## YTaGe (space group P4/nmm, no. 129)
DFT (PBEsol) results
enthalpy of formation: -0.65 eV/atom

## AgInSe2O8 (space group C2/m)
r2SCAN meta-GGA results
enthalpy of formation: -0.88 eV/atom

## Au3Cu (space group Pm-3m)
HSE06 hybrid DFT results
enthalpy of formation: -0.05 eV/atom
observed: Au3Cu (phase not stated): formation enthalpy -16.1 kJ/mol (298 K)

## Ta4ZnC2P (space group P-6m2)
MS-B86bl results
enthalpy of formation: -0.56 eV/atom

## BaSrZn₃O₅ (space group Amm2, no. 38)
DFT-LDA results
enthalpy of formation: -2.13 eV/atom

## Ag₄Sc (space group I4/m, no. 87)
DFT (PBEsol) results
enthalpy of formation: -0.24 eV/atom

## Sr₃Lu₄O₉ (space group R32, no. 155)
DFT-LDA results
remark: doubtful: it includes the strain energy of another functional's geometry
enthalpy of formation: -3.58 eV/atom

## W₂IrRu (space group Cmmm, no. 65)
BEEF-vdW results
remark: doubtful: it includes the strain energy of another functional's geometry
enthalpy of formation: -0.10 eV/atom